DFT results

Q: What does DFT-PBEsol give for a film with its surfaces parallel to the (001) planes of GaSc2Sn3 (about 8 Å thick (on the ordered crystal's own axes), with Ge for the outermost Sn) (remark: doubtful)?
A: The density of states within about 0.2 eV of the Fermi energy is 0.912 states/eV per atom.

Task: estimate the hybrid DFT (HSE06) result for a (0 0 1) slab of Re4Si2Y (P42/mnm, no. 136) (10.3 Å film).
Answer: density of states within about 0.2 eV of the Fermi energy 0.346 states/eV per atom